crystal	symmetry	system	method	remark	ionization potential [eV]
Ge2O3	-	Se substituting for O in a sheet, 1 in 18	DFT-PBEsol	doubtful	5.70
orthorhombic SnGe3(1 1 0)	Pmm2, No. 25	H-terminated 3.5 Å slab	DFT-PBEsol	-	5.76
EuHBr	P4/nmm	(100) surface, 8.1 Å film	DFT-PBEsol	-	2.52
monoclinic HfTe2Cl2(0 0 1)	C2/m, No. 12	12.9 Å thick	DFT-PBEsol	-	5.09
rhombohedral InCdSbSe(11-20)	R3m, No. 160	11.2 Å thick	HSEsol	-	5.38
InScS3	-	Vac_S⁰ (next to 1 In and 2 Sc) in a sheet, periodic cell with 20 atoms	DFT-PBEsol	doubtful	6.19
monoclinic Zn2Cs2STe2(1 1 0)	C2/m, No. 12	8.2 Å thick	DFT-r2SCAN	-	3.98
Hf2SnSSe5	Cm	sheet, 1 layer	HISS	-	6.81
LaPTe	-	thin film exposing the (010) face, slab thickness of about 8 Å, indexed in the ordered cell, Te atoms nearest the surface replaced with S	HISS+SOC	-	4.20
CaS2C2O6F6	R-3	sheet, 2 layers	DFT (LDA)	-	7.79
orthorhombic lithium zirconate (Li2ZrO3)	Cmmm, No. 65	(0 1 0)-oriented surface, 14.2 Å thick	DFT-PBEsol	-	5.95
monoclinic AlGaSSe2(0 1 0)	Cc, No. 9	5.7 Å thick	DFT-HSE06	-	6.54
HgZnSe2	Pna21	(100) surface, 14.3 Å film	HLE16	-	7.12
GeO2	Pna21	(010) surface, 14.3 Å film	r2SCAN+rVV10	-	8.14
orthorhombic SnCu2S2Se(1 1 0)	Cmc21, No. 36	17.3 Å thick	DFT-HSE06	-	5.37
monoclinic SnSrS2(0 1 0)	Cm, No. 8	8.8 Å thick	MS2	-	3.59